Compound & Space group & Case & Theory & Remark & Result & measured \\
\hline
indium gallium arsenide (InGaAs2) & P-4m2 & fixed InGaP2 cell & PBE & - & Voigt–Reuss–Hill shear modulus 31.83 GPa; isotropic Young's modulus in the Voigt–Reuss–Hill (VRH) scheme 85.66 GPa; elastic tensor component C11 143.5 GPa; elastic tensor component C12 53.62 GPa; elastic tensor component C13 78.79 GPa & - \\
MoW3 & Ama2 & - & PBE & - & mean atomic volume 16 Å³ per atom & - \\
tungsten ruthenium iridium oxide (WRuIr2O8) & Pmmm & biaxially strained by -4.5% in the (001) plane, cell otherwise fixed & PBE & - & average nearest-neighbor distance ⟨dNN⟩ 1.910 Å; d_min(Ru–first shell) 1.864 Å; longest Ru–neighbour distance in the first coordination sphere 1.976 Å & - \\
In2AlP2As & P3m1 & - & LDA & - & effective mass of electrons 0.05 m0 & - \\
Al5PAs3Sb & Cm & - & revPBE & doubtful & orientationally averaged effective hole mass (harmonic average) 0.362 m0 & - \\
GeSb2SeTe3 & - & ultrathin sheet & HSE06@PBE & - & calculated Eg^dir 0.770 eV & - \\
tungsten molybdenum selenide (WMoSe4) & - & ultrathin sheet & revTPSS & - & CBM depth below vacuum 3.7 eV & - \\
Co21Pd6Au & P4/mmm & - & PBE & - & net spin moment 1.4 μ_B/atom & - \\
Sn2GeSi5 & R3m & ε_biax = +2% in the (100) plane & PET-OMat-S (machine-learned potential) & - & total energy per atom referenced to zero strain 8.290 meV/atom; average in-plane stress (tensile positive) 2.649 GPa & - \\
PTaO4 & Cmmm & - & PBE & - & wavenumber of the lowest-lying optical phonon at the Brillouin zone centre (negative if imaginary) -467.3 cm⁻¹ & - \\
Cr2Fe2C & P4/mmm & - & PBE & doubtful & electronic density of states near the Fermi level (within about 0.2 eV) 0.884 states/eV per atom & - \\
bismuth iron aluminum sulfide (Bi2FeAlS6) & R3 & - & rSCAN & - & orientationally averaged effective hole mass (harmonic average) 1.004 m0; maximum atom-resolved spin moment 3.727 Bohr magnetons & - \\
Li2MnOF3 & C2/m & - & PBE+U & - & lattice constant a 10.15 Å; length of lattice vector b 6.025 Å; lattice parameter c 5.938 Å; lattice parameter β (conventional cell) 124.3 degrees & - \\
titanium oxide (Ti4O5) & I4/m & - & rSCAN & - & electronic density of states near the Fermi level (within about 0.2 eV) 0.435 states/eV per atom & - \\
hcp Sc & P63/mmc & - & PBE & - & lattice constant a 3.320 Å; lattice parameter c 5.164 Å; volumetric mass density 3.029 g/cc; average nearest-neighbor distance ⟨dNN⟩ 3.216 Å; d_min(Sc–first shell) 3.216 Å; longest Sc–neighbour distance in the first coordination sphere 3.320 Å & a = 3.31, c = 5.28 Å (hexagonal), density = 3 g/cm³ (hcp) \\
Pt-Cu-Al compound Pt2CuAl & P4/mmm & - & LDA & - & mean atomic volume 13 Å³ per atom & - \\